4H-SiC (space group P6$_{3}$mc), substitutional Ba impurity at the Si site, 4H polytype, quasicubic silicon site, -2 charge state, defect density 1 × 10²⁰ cm⁻³, relaxation time approximation at 300 K without phonon-electron scattering by PBEsol (partly with r2SCAN force constants) + T-matrix and Boltzmann transport (remark: the same calculation in r2SCAN missed its lab check on dopants that give free carriers; the defect's scattering is probably a little low; from a small supercell, whose images affect the defect strongly) -> phonon frequency f_50 at 50% of the accumulated κ$_{ph}$ 5.0 THz, phonon mean free path at 50% cumulative thermal conductivity 100 nm
wurtzite AlN (space group P6$_{3}$mc), substitutional Sn impurity at the Al site, BTE-RTA, T = 300 K, q = +1, n$_{def}$ = 1e20 cm⁻³, carrier-phonon scattering not included by PBEsol (partly with r2SCAN force constants) + T-matrix and Boltzmann transport (remark: the same calculation in r2SCAN missed its lab check on dopants that give free carriers; the defect's scattering is probably a little low) -> phonon frequency f_50 at 50% of the accumulated κ$_{ph}$ 6.3 THz, phonon mean free path at 50% cumulative thermal conductivity 62 nm